DFT results

DFT (r2SCAN) run on AlCa₃As₃ (Pnma) finished: E_f = -1.3 eV per atom
DFT (r2SCAN) run on CaY2O (R-3m) finished: magnetization M = 0.0 μB per atom